First-principles data

compound, space group, functional, calculated E_g [eV]
rhombohedral Li3InV2O8, R3, DD-r2SCANH with spin-orbit coupling, 6.6